Calculated properties

compound  space group  method  remark  mixing enthalpy with respect to R-3m TiCrC2 and R-3m TiWC2 [meV/atom]
C4CrTi2W  #166  DFT-PBEsol  doubtful: the cell and its end members may not have kept one structure  9.469